Calculations on K₃MoO₄ in No. 31 with r²SCAN+U yield a magnetic moment per atom of 0.12 μB/atom.